vacant Si site near the interface of SiO2 on 4H-SiC(11-20), distance to interface 1: 3.8 Å, within 4H-SiC, site coordination: 4 C / HSE06 hybrid DFT (remark: one site in one model; this method missed its lab check) / isotropic C-13 hyperfine coupling of the atom with the most spin (charge state -2): 64.7 MHz